* freestanding (111)-oriented monoclinic Hf0.5Zr0.5O2 (P21/c) thin film with a thickness of 5 cation layers, layered Hf/Zr ordering, 1 adsorbed HCl per face, 49 Å² surface cell: r²SCAN on r²SCAN+rVV10 geometries (remark: not checked against measurements) surface energy (mean of both faces, relative to the crystal and free HCl at 0 K) 0.79 J m-2, relative energy (references: bulk monoclinic P21/c and free HCl, 0 K) 242.0 meV per cation, mean HCl uptake energy per molecule, relative to the adsorbate-free film (negative if downhill) -1.892 eV
* polar o-phase (Pca21) ZrO2 (100) film with 6 layers of metal ions and vacuum on both sides, 1 by 2 cell, nothing adsorbed on either side, c is the polar direction: HSE06 on r²SCAN+rVV10 geometries (remark: not checked against measurements) surface energy (mean of both faces) 1.37 J m-2, energy measured from that of the bulk P21/c monoclinic structure 430.4 meV per cation, parent-crystal ΔE vs. bulk monoclinic (P21/c) 62.7 meV per cation, magnitude of the vacuum potential step across the slab 0.00 eV
* a free-standing (-101) film of 8 cation layers cut from monoclinic (P21/c) HfO2, with 1 H2O taken up on each face per 35 Å² cell: r²SCAN+rVV10 (remark: this method missed its lab check) surface energy (mean of both faces, relative to the crystal and free H2O at 0 K) 0.94 J m-2, mean H2O uptake energy per molecule, relative to the adsorbate-free film (negative if downhill) -1.972 eV